- Al$_{2}$Co$_{3}$Zr (P4/mmm): SevenNet-0 (machine-learned potential) bulk modulus K 170 GPa
- SrMgCd5 (I-4m2): DFT (PBEsol) bulk modulus K 49 GPa
- A15 Mo$_{3}$Ge: DFT (PBEsol) bulk modulus K 259 GPa
- BiSb$_{3}$S$_{4}$Se$_{2}$ (Cm): rVV10 bulk modulus K 35 GPa
- Rb$_{2}$SiGeH$_{6}$ (Pm): DFT (PBEsol) bulk modulus K 13 GPa
- Li2MgSiSe4 (I-4): PET-MAD-S 1.6 (machine-learned potential) bulk modulus K 35 GPa
- MoTiS$_{4}$ (R3m): GFN1-xTB (tight binding) (remark: doubtful: it relaxed to a cell whose proportions differ from the given one's by over 8%) bulk modulus K 54 GPa
- Sc$_{2}$MgO (R$\bar{3}$m): MACE-MPA-0 (machine-learned potential) bulk modulus K 80 GPa